Computed values

[r²SCAN] tetragonal Bi₂Ta₈O₇ in I4/mmm: volume per atom = 16.2 Å³ per atom
[r2SCAN+U] cubic Bi₂Mn₂O₇ in Fd3̄m, (111) surface (remark: may be polar): E_surf = 0.79 J m-2